Calculated properties

Task: estimate the r2SCAN with HSE06 band edges result for a missing O atom in Rb$_{2}$SbB$_{3}$O$_{8}$ (space group P2$_{1}$/c) (4e site (0.05, 0.65, 0.71)) (remark: further charges may be stable).
Answer: zero-phonon line for electron capture in charge state +1 3.27 eV, lattice reorganization energy λ (e⁻ capture, initial q = +1) 1.57 eV, average phonon energy for electron capture in charge state +1 79 meV, classical CC-diagram barrier to nonradiative electron trapping by a defect of charge +1 0.46 eV, peak photon energy emitted if electron capture by the +1 charge state is radiative 1.70 eV and emission linewidth at 300 K for electron capture by the +1 charge state 0.87 eV

Task: estimate the r2SCAN with HSE06 band edges result for O-site N in cubic antiperovskite Na$_{3}$OCl.
Answer: zero-phonon line for hole capture in charge state -1 2.96 eV, Franck-Condon shift d$_{FC}$ for capture of a hole by a center of charge -1 0.99 eV, avg. phonon energy (h⁺ capture at q = -1) 28 meV, Huang–Rhys factor (lower bound) for hole capture in the -1 charge state 34.9, classical barrier height E$_{b}$ for nonradiative h⁺ capture at q = -1 0.99 eV and peak photon energy emitted if hole capture by the -1 charge state is radiative 1.98 eV

Q: What does r2SCAN with HSE06 band edges give for Mg on In's site in In2SnO5 (space group Cmcm)?
A: The zero-phonon line for electron capture in charge state 0 is 1.62 eV, the lattice reorganization energy λ (e⁻ capture, initial q = 0) is 1.06 eV, the average phonon energy for electron capture in charge state 0 is 51 meV, the lower-bound Huang-Rhys factor for capture of an electron by the defect with charge 0 is 20.8 and the classical CC-diagram barrier to nonradiative electron trapping by a defect of charge 0 is 0.07 eV.

Q: What does r2SCAN with HSE06 band edges give for a missing Na atom in NaBaPdH$_{3}$ (space group P6$_{3}$/mmc)?
A: The zero-phonon line for electron capture in charge state 0 is 1.66 eV, the lattice reorganization energy λ (e⁻ capture, initial q = 0) is 0.52 eV, the average phonon energy for electron capture in charge state 0 is 65 meV, the classical CC-diagram barrier to nonradiative electron trapping by a defect of charge 0 is 0.63 eV, the peak photon energy emitted if electron capture by the 0 charge state is radiative is 1.14 eV and the emission linewidth at 300 K for electron capture by the 0 charge state is 0.47 eV.

Task: estimate the r2SCAN with HSE06 band edges result for S on the Zn site in Zn$_{3}$Se$_{2}$S (space group Cc) (crystallographic site 4a located at 0.02, 0.42, 0.01).
Answer: zero-phonon line for hole capture in charge state -1 1.59 eV, Franck-Condon shift d$_{FC}$ for capture of a hole by a center of charge -1 0.80 eV, peak photon energy emitted if hole capture by the -1 charge state is radiative 0.79 eV and emission FWHM at 300 K for hole capture in charge state -1 0.48 eV

Task: estimate the r2SCAN with HSE06 band edges result for N on the Si site in orthorhombic beryllium silicon nitride (space group Pna2$_{1}$).
Answer: zero-phonon line for hole capture in charge state -1 3.59 eV, Franck-Condon shift d$_{FC}$ for capture of a hole by a center of charge -1 1.31 eV, avg. phonon energy (h⁺ capture at q = -1) 66 meV, Huang–Rhys factor (lower bound) for hole capture in the -1 charge state 19.9, classical barrier height E$_{b}$ for nonradiative h⁺ capture at q = -1 0.99 eV and peak photon energy emitted if hole capture by the -1 charge state is radiative 2.28 eV

Q: What does r2SCAN with HSE06 band edges give for Mg-site Sc in CsMgH$_{3}$ (space group R$\bar{3}$m) (6c position, (x, y, z) = (0, 0, 0.38))?
A: The zero-phonon line for hole capture in charge state 0 is 2.80 eV, the Franck-Condon shift d$_{FC}$ for capture of a hole by a center of charge 0 is 0.67 eV, the avg. phonon energy (h⁺ capture at q = 0) is 135 meV, the classical barrier height E$_{b}$ for nonradiative h⁺ capture at q = 0 is 1.70 eV, the peak photon energy emitted if hole capture by the 0 charge state is radiative is 2.13 eV and the emission FWHM at 300 K for hole capture in charge state 0 is 0.71 eV.

Task: estimate the r2SCAN+rVV10 with HSE06 band edges result for a missing Te atom in Al$_{2}$TeSe$_{2}$ (space group I4$_{1}$md) (remark: further charges may be stable).
Answer: zero-phonon line for hole capture in charge state -1 2.41 eV, Franck-Condon shift d$_{FC}$ for capture of a hole by a center of charge -1 0.53 eV, avg. phonon energy (h⁺ capture at q = -1) 24 meV, Huang–Rhys factor (lower bound) for hole capture in the -1 charge state 21.7, classical barrier height E$_{b}$ for nonradiative h⁺ capture at q = -1 1.68 eV and peak photon energy emitted if hole capture by the -1 charge state is radiative 1.89 eV

Task: estimate the r2SCAN+rVV10 with HSE06 band edges result for a missing Te atom in ordered CdTe$_{0.75}$Se$_{0.25}$ (space group Pmm2) (1c position, (x, y, z) = (0.5, 0, 0.26)) (remark: further charges may be stable).
Answer: zero-phonon line for electron capture in charge state +1 1.13 eV, lattice reorganization energy λ (e⁻ capture, initial q = +1) 0.78 eV, average phonon energy for electron capture in charge state +1 9 meV, lower-bound Huang-Rhys factor for capture of an electron by the defect with charge +1 87.7 and classical CC-diagram barrier to nonradiative electron trapping by a defect of charge +1 0.04 eV

Q: What does r2SCAN with HSE06 band edges give for Mg-site Sc in β-dimagnesium diphosphate (space group C2/m)?
A: The zero-phonon line for hole capture in charge state 0 is 5.96 eV, the Franck-Condon shift d$_{FC}$ for capture of a hole by a center of charge 0 is 1.24 eV, the avg. phonon energy (h⁺ capture at q = 0) is 83 meV, the Huang–Rhys factor (lower bound) for hole capture in the 0 charge state is 14.9, the classical barrier height E$_{b}$ for nonradiative h⁺ capture at q = 0 is 4.49 eV and the peak photon energy emitted if hole capture by the 0 charge state is radiative is 4.72 eV.

Q: What does DD-RSH-CAM give for Si-site Zn in β-trisilicon tetranitride (remark: further charges may be stable)?
A: The zero-phonon line for electron capture in charge state -1 is 4.57 eV, the lattice reorganization energy λ (e⁻ capture, initial q = -1) is 1.00 eV, the average phonon energy for electron capture in charge state -1 is 92 meV, the lower-bound Huang-Rhys factor for capture of an electron by the defect with charge -1 is 11.0, the classical CC-diagram barrier to nonradiative electron trapping by a defect of charge -1 is 3.16 eV and the peak photon energy emitted if electron capture by the -1 charge state is radiative is 3.56 eV.

Q: What does r2SCAN with HSE06 band edges give for Ge-site Al in calcium metagermanate (space group P$\bar{1}$) (2i Wyckoff site with reduced coordinates (0.48, 0.44, 0.81)) (remark: further charges may be stable)?
A: The zero-phonon line for electron capture in charge state 0 is 3.90 eV, the lattice reorganization energy λ (e⁻ capture, initial q = 0) is 1.36 eV, the average phonon energy for electron capture in charge state 0 is 56 meV, the lower-bound Huang-Rhys factor for capture of an electron by the defect with charge 0 is 24.5, the classical CC-diagram barrier to nonradiative electron trapping by a defect of charge 0 is 1.18 eV and the peak photon energy emitted if electron capture by the 0 charge state is radiative is 2.54 eV.